1. intermetallic Sc4Co2Au, (0001) thin film, about 14 Å thick (on the ordered crystal's own axes), with Zr for the outermost Sc: HSE06 vacuum work function 2.70 eV
2. calcium rhodium silicide (CaRhSi) (P4/nmm), (1 0 0) facet, 14.3 Å film: TM vacuum work function 3.46 eV
3. scandium tantalum niobium germanide (Sc2TaNbGe2), (001) thin film, about 15 Å thick, with Ti for the outermost Sc: HSE06 (remark: doubtful: the result may owe much to the strain of another method's geometry) vacuum work function 3.78 eV
4. intermetallic Sc4Ir3 (0001) surface (R-3m), 7.3 Å film: HSE06 vacuum work function 2.86 eV
5. strontium silicide (Sr5Si4) (C2/m), (0 1 0) facet, 9.6 Å film: LDA vacuum work function 2.05 eV
6. intermetallic MgSc2Sn2 (1 0 0) surface (P4/mbm), 3.7 Å film: PBEsol vacuum work function 3.80 eV
7. intermetallic Ba3Sr4 (1 0 1) surface (I4/mmm), 14.2 Å film: HSE06 vacuum work function 2.46 eV
8. tantalum selenide (TaSe2), sulfur dopant on a selenium site in a sheet, 1 in 24: HISS vacuum work function 5.82 eV
9. intermetallic YScCu, (110) thin film, about 12 Å thick (on the ordered crystal's own axes), with Ag for the outermost Cu: BLYP vacuum work function 2.29 eV
10. MgAgBi (P4/nmm), (001) surface, 20.6 Å film: PBEsol (remark: doubtful) vacuum work function 3.70 eV
11. MoMn2Al (Fm-3m), (110) surface, 8.2 Å film: r2SCAN (remark: doubtful) vacuum work function 4.54 eV
12. LiPrO2 (P21/c), (010) surface, 6.0 Å film: PBEsol+SOC vacuum work function 1.97 eV
13. tantalum molybdenum telluride (TaMoTe4) (Pmn2_1), 2D sheet, 1 layer: r2SCAN+SOC vacuum work function 4.93 eV
14. intermetallic Sc5Al3 (1 0 0) surface (I4/mmm), 4.3 Å film: PBEsol vacuum work function 3.20 eV
15. intermetallic Ti3Ga, (111) thin film, about 9 Å thick, with Al for the outermost Ga: vdW-DF-cx vacuum work function 4.15 eV
16. B19′ NiTi (0 0 1) surface, 4.6 Å film: r2SCAN+rVV10 vacuum work function 3.97 eV
17. intermetallic Pt8Sn (0 0 1) surface (I4/mmm), 7.9 Å film: r2SCAN+SOC vacuum work function 5.37 eV
18. Hf2TaSSe5 (Cm), 2D sheet, 2 layers: r2SCAN+D3(BJ) (remark: doubtful) vacuum work function 5.02 eV
19. intermetallic BaCo2Ga5 (1 0 0) surface (Immm), 8.1 Å film: r2SCAN vacuum work function 3.76 eV
20. CoPd4Al5 (P4/mmm), (110) surface, 8.5 Å film: PBEsol vacuum work function 4.81 eV
21. intermetallic Sc4Pd2AuGa (10-10) surface (R-3m), 6.7 Å film: PBEsol vacuum work function 3.48 eV
22. Sc6Sn2N (Fm-3m), (111) surface, 20.5 Å film: LDA vacuum work function 4.03 eV
23. GeSi3C3Sn (Amm2), (010) surface, 17.2 Å film: r2SCAN vacuum work function 4.95 eV
24. intermetallic Co4Ga3Al (1 1 0) surface (P4/mmm), 4.0 Å film: HSE06 (remark: doubtful) vacuum work function 4.29 eV
25. intermetallic MgIr2Zn6 (11-20) surface (R-3m), 14.6 Å film: r2SCAN vacuum work function 3.99 eV
26. cobalt zinc germanide (Co2ZnGe) (P4/mmm), (1 1 0) facet, 8.0 Å film: r2SCAN+rVV10 vacuum work function 4.91 eV
27. Hf2B3 (Cmcm), (100) surface, 6.9 Å film: HSE06 vacuum work function 4.60 eV
28. B2PSb (11-20) surface (R3m), 5.2 Å film: LDA (remark: doubtful) vacuum work function 5.48 eV
29. intermetallic Nb8In (1 1 0) surface (I4/mmm), 6.9 Å film: rMS-RPBEl vacuum work function 4.38 eV
30. intermetallic AgAl3 (1 0 1) surface (P4/nmm), 11.3 Å film: r2SCAN+SOC vacuum work function 4.27 eV
31. ScNi4As2 (P42/mnm), (001) surface, 9.3 Å film: r2SCAN vacuum work function 4.52 eV
32. Zr2SbP (11-20) surface (P6_3/mmc), 5.7 Å film: r2SCAN vacuum work function 4.10 eV